DFT results

(11-20) MnHgSeTe surface in P3m1, No. 156, film 4.4 angstroms in thickness
functional: LDA
remark: not the ground state; doubtful: it includes the strain energy of another functional's geometry
surface energy: 0.33 J/m2

D022 VNi3 in I4/mmm, (100) surface, 3.5 Å film
functional: WC
remark: doubtful: it includes the strain energy of another functional's geometry
surface energy: 3.25 J/m2

(010) Sb<sub>4</sub>Te<sub>5</sub>Se surface in Cm, No. 8, film 8.5 angstroms in thickness
functional: PBE+D3(BJ)
remark: doubtful: it includes the strain energy of another functional's geometry
surface energy: 0.54 J/m2

silver bismuth sulphide (AgBiS<sub>2</sub>) in R-3m, No. 166, (11-20) surface plane, film 6.2 angstroms in thickness
functional: PET-OMat-S+D3(BJ) (machine-learned potential)
surface energy: 0.52 J/m2

Cd2HgSeTe2 in P3m1, (11-20) surface, 9.0 Å film
functional: PET-MAD-S 1.6 (machine-learned potential)
surface energy: 0.24 J/m2

sudburyite (palladium monoantimonide) in P6<sub>3</sub>/mmc, No. 194, (11-20) surface plane, film 8.1 angstroms in thickness
functional: revPBE
remark: doubtful: it includes the strain energy of another functional's geometry
surface energy: 0.60 J/m2

(110) TiHfCN surface in P4/mmm, No. 123, film 11.1 angstroms in thickness
functional: PBE
surface energy: 1.45 J/m2

Ni3Al4 in C2/m, (001) surface, 13.7 Å film
functional: PBE
surface energy: 1.40 J/m2

(110) full-Heusler Co<sub>2</sub>FeAl surface, film 8.0 angstroms in thickness
functional: WC
remark: doubtful: it includes the strain energy of another functional's geometry
surface energy: 2.78 J/m2

(10-10) ZrTa<sub>2</sub>C<sub>3</sub> surface in P-3m1, No. 164, film 5.5 angstroms in thickness
functional: PET-OMat-S (machine-learned potential)
surface energy: 3.33 J/m2

SrCu2Sb2 in P4/nmm, (100) surface, 9.0 Å film
functional: r2SCAN
surface energy: 0.66 J/m2

(001) FeB-type YNi surface, film 5.4 angstroms in thickness
functional: PBE
remark: doubtful: it includes the strain energy of another functional's geometry
surface energy: 1.25 J/m2